| compound | symmetry | system | method | remark | result |
|---|---|---|---|---|---|
| CsAuSe3 | C2/c | - | r2SCAN | - | band edge's slope at 300 K (valence edge at a fixed lattice) 0.25 meV/K; band edge's zero point shift (valence edge at a fixed lattice) 29 meV; band edge's shift at 300 K (valence edge at a fixed lattice) 90 meV |
| Sr2IrO5 | Pnma | - | r2SCAN | has imaginary modes | most imaginary phonon frequency -102 cm-1; highest phonon frequency 773 cm-1 |
| Ba3P3N7 | P2/c | - | r2SCAN | - | electronic permittivity 4.60; ionic permittivity 8.49; refractive index 2.15; birefringence 0.079; reflectance below the gap 0.133; electronic polarisability 25.5 Å³ per formula unit |
| SrGa2Se2S2 | Cccm | - | r2SCAN+rVV10 and r2SCAN | - | mean longitudinal polar phonon 29 meV |
| W3MoSe4S4 | P3m1 | - | r2SCAN with spin–orbit coupling | The undoped crystal's own electrons and holes change the coefficient by 10 μV/K or more up to 10¹⁹ per cm³ at 900 K, and the second set's often at heavier doping and lower temperature too. Those values hang on the gap, and on giving electrons and holes the same relaxation time. r2SCAN usually makes a gap too narrow. HSE06 gives these bands a gap of 0.96 eV | undoped carriers of each sign (600 K) 5.5e+16 per cm³; undoped carriers of each sign (900 K) 1.1e+18 per cm³ |
| Sc2CoAl4Si2 | I4/mmm | - | r2SCAN | - | plasma energy 3.0 eV; root mean square Fermi speed 0.51 ×10⁶ m/s; states of both spins at Fermi level 0.22 per eV per atom; electron phonon coupling lambda 0.16; transport electron phonon coupling 0.18; phonon energy below which half of the transport coupling lies 26 meV |
| PbZrO3 (lead zirconate) | Pbam | - | r2SCAN | - | mean linear thermal expansion (100 K) 4.1 ppm/K; mean linear thermal expansion (200 K) 5.5 ppm/K; mean linear thermal expansion (300 K) 6.4 ppm/K; mean linear thermal expansion (400 K) 6.8 ppm/K; mean linear thermal expansion (500 K) 7.1 ppm/K; mean linear thermal expansion (700 K) 7.3 ppm/K |
| BaCaZnTe3 | Cmcm | - | HSE06 with spin–orbit coupling | - | undoped Seebeck coefficient (900 K) -346 μV/K |
| rock-salt calcium selenide | Fm-3m | for T = 300 K | r2SCAN+rVV10 | - | frequency below which heat is carried (50%) 87 cm-1; frequency below which heat is carried (90%) 137 cm-1 |
| CaMn2PN | Cmcm | - | r2SCAN | - | formation energy -0.96 eV per atom |
| V4Co5As5 | I-4 | at 600 K | r2SCAN | - | median free path (heat carriers) 41 nm; median speed (heat carriers) 3.4 km/s; median lifetime (heat carriers) 9.7 ps |
| Cu3AsO4 | P-43m | - | HSE06 with spin–orbit coupling | - | undoped Seebeck coefficient with scattering by density of states (300 K) -577 μV/K; undoped Seebeck coefficient with scattering by density of states (900 K) -194 μV/K |